First-principles data

We ran PBEsol ΔSCF on r2SCAN+rVV10 geometries on a surface Ni atom (bonded to 9 Ni, and to Cl of the adsorbate; level with the adsorbate-free surface's top heavy atom; one of 7 alike) beside the adsorbed product of the step MoCl5 → MoCl4* + Cl* on uncovered (111) face of nickel (coverage 1.20 per nm²) (remark: its lab check passed, but had no case like this; its calibration, in a metal, may not carry over; the product may have lower forms; about the mean of a spin-split line) and found that its EB(Ni 2p3/2) (EF = 0, calibrated to one experimental line) is 851.66 eV.

We ran RPBE ΔSCF on r2SCAN+rVV10 geometries on a surface Ni atom (bonded to 4 Si, and to Ti of the adsorbate; 0.1 Å below the adsorbate-free surface's top heavy atom) beside intact adsorbed Ti(OMe)4 on bare NiSi(010), in the setting Pnma, whose b is the shortest axis (coverage 0.89 per nm²) (remark: its lab check passed, but had no case like this; the thin slab distorts; the surface is metastable, as it has a lower form; partly dissociated, with a bond stretched by over 18%; its calibration, in a metal, may not carry over) and found that its EB(Ni 2p3/2) (EF = 0, calibrated to one experimental line) is 853.43 eV.